Computed values

compound; system; functional; remark; result
F-terminated β-Ga2O3(010) (11.6 F/nm²); ligand transfer F* + GeCl4 → Cl* + GeFCl3, which hands Cl to a top Ga atom (originally bonded to 3 F and 2 O), lateral cell area of 1.37 nm²; HSE06-D3(BJ)//r²SCAN+rVV10; "not checked against measurements; the surface is metastable, as it has a lower form"; ΔE_min of the bound states found relative to the separated reactants -1.31 eV
fluorinated α-Al2O3(0001), with 15.3 bridging F per nm², then modified (O replaced by 2 F: 4.4 per nm²); recoil ejection of AlF from the surface, kick along the outward normal to the group AlF as a whole with ligands that it shared with its neighbours, which has 5 Al-F and 1 F-Al bonds to the surface and whose Al lies 1.17 Å below the highest atom, 1.37 nm² cell at 0 K, one trajectory after a recoil of 10.09 eV, the departing fragment being the kicked atoms with any ligands that hung on them, less any that have broken away; r²SCAN molecular dynamics; -; "E_kin,n of the outgoing fragment at 8.42 fs 8.01 eV; E_kin,n of the outgoing fragment at 18.11 fs 5.46 eV; E_kin,n of the outgoing fragment at 28.96 fs 3.75 eV; E_kin,n of the outgoing fragment at 44.21 fs 2.08 eV; E_kin,n of the outgoing fragment at 62.19 fs 1.86 eV; E_kin,n of the outgoing fragment at 80.76 fs 1.08 eV"
gas-phase activation of HI by Ir(Me-amd)(CO)2 to give the oxidative addition product IrH(Me-amd)I(CO)2; Me-amd: N,N'-dimethylacetamidinate; r²SCAN-D4//ωB97X-D3(BJ); the same calculation in ωB97M-V missed its lab check on activation energies; Δ‡H at 298 K (singlet PES, referenced to separated reactants) -27.5 kJ mol⁻¹
amorphous In-Ga-Zn oxide (In:Ga:Zn = 2:3:1); "O atom (bonded to 1 In, 2 Ga and 1 Zn; 2.39 Å from the defect) at an O vacancy holding one H (charge +1; as H on metal; the missing O was bonded to 1 In and 2 Ga; nearest metals Ga at 1.8 Å, In at 2.2 Å, Ga at 2.5 Å, Ga at 3.4 Å and Ga at 3.8 Å)"; DFT-r2SCAN; "not checked against measurements; a learned potential made the glass; without the cell's charged background, about 0.2 eV higher per unit of positive charge; with the core hole its sign may differ"; "initial-state ΔBE(O 1s) vs. the O mean in the defect-free film 1.30 eV; initial-state ΔBE(O 1s) vs. the same atom without the defect 0.21 eV"
bare anatase TiO2(101); "F atom (bonded to C; one of 5 alike) of intact adsorbed hexafluoroacetylacetone (enol), coverage 0.86 per nm²"; r²SCAN on r²SCAN+rVV10 geometries; at best metastable, as a reacted form is lower; "initial-state Bader charge of F (no core hole) -0.65 e; Bader charge of F with the core hole (hole charge included) 0.08 e; Bader electron gain ΔN of the adsorbate in response to core ionization (overestimates the transferred charge) 0.19; difference between the highest and lowest initial-state F 1s shifts of like atoms 0.53 eV"
a Si dangling bond (backed by two O and one Si) with added Br near the interface of SiO2 on Si(001) (model 2); 0.9 Å into the amorphous SiO2 from interface 1; DFT-HSE06; "one site in one model; its depth differs with its charge"; "net spin magnetic moment in charge state 0 0.00 μB; distance from the Br atom to its nearest bonded neighbor, Si, in the 0 charge state 2.244 Å; IAO partial charge on Br (charge state 0) -0.23 e"
CH3CH2I adsorbed on Ru(0001) precovered with 1.9 chd per nm²; 1.59 nm² cell, chd: 1,3-cyclohexadiene; rev-vdW-DF2; -; "nearest-neighbour I_ads–Ru_surf distance 2.70 Å; longest carbon-hydrogen bond length in the adsorbate 1.11 Å; carbon–carbon bond length in the adsorbate 1.50 Å; d(C–I) in the adsorbate 2.31 Å"
bare Pd(111); "surface Pd atom (bonded to H and 9 Pd; level with the adsorbate-free surface's top heavy atom; one of 3 alike) beside adsorbed atomic H, coverage 0.95 per nm²"; r²SCAN+rVV10; -; "r(Pd-H) 1.80 Å; min. Pd-Pd bond distance 2.73 Å; max. Pd-Pd bond distance 2.81 Å"
Si2Cl6* → SiCl2SiCl3* + Cl* step on Si-terminated NbSi2(10-12) at a CH3O precoverage of 3.9 nm⁻²; simulation cell of 1.53 nm² in the surface plane; harmonic transition-state theory on optB88-vdW//rev-vdW-DF2; "the same calculation in rev-vdW-DF2 missed its lab check on clean surfaces' barriers; the layer rearranges into a higher form than its reference, and a lower one may exist; any barrier to entering the layer is left out; may be too fast, as any rise to the separated fragments isn't counted"; base-10 logarithm of the reaction probability per incident gas molecule at 300 °C, if not blocked by the layer -1.5
amorphous oxide of In and Ga in the atomic ratio 2:1; "O atom (bonded to 2 In and 1 Ga; 2.92 Å from the defect) at an O vacancy with one H 2.6 Å away (charge -1; as H on metal; the missing O was bonded to 3 In and 1 Ga; the metals nearest to the vacant site are In at 1.7 Å, Ga at 2.2 Å, In at 2.2 Å, Ga at 2.5 Å and Ga at 3.5 Å)"; LAK on r²SCAN geometries; "such values missed their lab check; a learned potential made the glass; metals trap two of the electrons, and in HSE06 such forms are almost never as stable as charge +1"; ¹⁷O C_Q 3.21 MHz
atomic Cl on the Rh(110) surface; 1.6 Cl atoms/nm², most stable site; rev-vdW-DF2; -; "vibrational wavenumber of Cl in the frozen host (lowest of its three modes) 60 1/cm; frequency ν of the second stiffest of the three localized Cl modes with the host held fixed 156 1/cm; largest of the three chlorine vibration frequencies in the rigid-lattice approximation 247 1/cm"
H-Si(110) surface with each top Si atom singly terminated; etch step Cl2(g) → Cl (on the site's neighbour Si) + Cl (on the site's own Si), with the surface's Si-Si parted (the first reaction of Cl2 near the Si-Si back bond of (*Si)(*SiH)2SiH), periodic slab with a lateral area of 1.25 nm²; r²SCAN+rVV10; so low a frequency is only rough; lower bound on the imaginary frequency of the transition state 130 1/cm
aluminum nitride; defect pair of silicon incorporated on the aluminum sublattice and scandium incorporated on the aluminum sublattice, charge 0, spin 1/2, about C1 symmetry, nucleus: Si with 4 N at 1.71 to 1.79 Å, part of the defect, 3.18 Å from the atom with the most spin; DFT-HSE06; -; "N↑ − N↓ in the atom's Voronoi cell 0.015 electrons; s contribution to the site's PAW-sphere spin magnetisation 0.004 electrons; site-projected net spin of p character (PAW sphere) 0.004 electrons; d-orbital spin population in the atom's PAW sphere 0.002 electrons"
α-cristobalite SiO2(101) with a single-silanol density of 4.9 nm⁻²; "band of the Ru-O stretch of OH bonded to Ru (mixed with the skeletal bend at C bonded to O and Ru; skeletal bend at Ru bonded to two C and three O; one mode per cell) at the reacting site after the step O-Ru(C5H5)(CO)2* + H2O → O-Ru(OH)(CO)2* + CpH (earlier: RuCpEt(CO)2 binds at O-H and loses Et as C2H6), lateral cell size 1.6 nm²"; r²SCAN+rVV10; "such values missed their lab check in r2SCAN+rVV10; the product may have lower forms; less sure, as it couples to atoms that were held"; "harmonic frequency ω 503 1/cm; ν̃_harm with H replaced by ²H 496 1/cm"
polar orthorhombic (Pca21) HfO2 with Be on 3.12% of the cation sites and compensating vacancies on 1.56% of the O sites; clamped to the polar phase's (001) plane at -2% biaxial strain, in its own lowest orientation, one quasi-random Hf31BeO63 cell; r²SCAN+rVV10; not checked against measurements; calculated band gap (counting any defect levels) 4.25 eV
indium(III) phosphide; defect pair of a phosphorus-on-indium antisite and nitrogen incorporated on the phosphorus sublattice, ground-state configuration in each charge state; DD-r²SCAN; the pair may not be bound; "(2+/0) transition level above the valence band 0.62 eV; pressure derivative of the (+2/0) level position above the valence-band maximum 3 meV/GPa; rate of change with pressure of EC − ET for the (+2/0) level 84 meV/GPa"